r²SCAN gives Cu substituting for Ni (next to 4 Pt and 6 Si) in Pt4Ni4Ge3Si5 (space group Pm) (1 in 8) (remark: doubtful: it includes the strain energy of another functional's geometry) a substitution energy E_sub of 1.19 eV.